First-principles data

Task: estimate the r²SCAN molecular dynamics result for the recoil ejection of F from the surface of (100)-oriented TiN with 22.4 × 10¹⁴ fluorine atoms/cm² added to its bare surface (5.929 eV primary knock-on atom F in the topmost position, 1 F–Ti bond to the slab, directed along the normal toward vacuum, 0.71 nm² cell, 0 K, one simulation).
Answer: F height change z(7.34 fs) − z(0) 0.53 Å, F height change z(16.66 fs) − z(0) 1.06 Å, F height change z(29.38 fs) − z(0) 1.59 Å, F height change z(42.86 fs) − z(0) 2.02 Å and F height change z(59.7 fs) − z(0) 2.50 Å

Task: estimate the r²SCAN molecular dynamics result for the recoil ejection of F from the surface of initially clean asymmetric-dimer Si(100)-p(2×2) with F added to a coverage of 3.4 × 10¹⁴ atoms/cm² (6.846 eV primary knock-on atom F in the topmost position, 1 F–Si bond to the slab, directed along the normal toward vacuum, 1.18 nm² cell, 0 K, one simulation).
Answer: F height change z(6.76 fs) − z(0) 0.53 Å, F height change z(14.9 fs) − z(0) 1.06 Å, F height change z(25.24 fs) − z(0) 1.59 Å, F height change z(36.06 fs) − z(0) 2.02 Å and F height change z(51.62 fs) − z(0) 2.54 Å

Q: What does r²SCAN molecular dynamics give for the recoil ejection of F from the surface of Si0.5Ge0.5(100)-(2×1), with one H on each dimer atom, then modified (H replaced by F: 0.8 per nm²) (6.773 eV primary knock-on atom F, 0.06 Å deeper than the outermost atom, 1 F–Si bond to the slab, directed along the normal toward vacuum, 1.22 nm² cell, 0 K, one simulation)?
A: The F height change z(6.77 fs) − z(0) is 0.53 Å, the F height change z(14.83 fs) − z(0) is 1.06 Å, the F height change z(23.83 fs) − z(0) is 1.54 Å, the F height change z(35.83 fs) − z(0) is 2.05 Å, the F height change z(49.33 fs) − z(0) is 2.53 Å and the F height change z(64.33 fs) − z(0) is 3.00 Å.